{"formula": "low-temperature covellite (CuS)", "xc": "r²SCAN+rVV10", "theoretical band gap [eV]": 0.00}
{"formula": "zinc-blende MgTe", "xc": "DD-RSH-CAM with spin-orbit coupling", "theoretical band gap [eV]": 3.75, "experimental value": "band gap 3.4 eV (zincblende, direct, low temperature)"}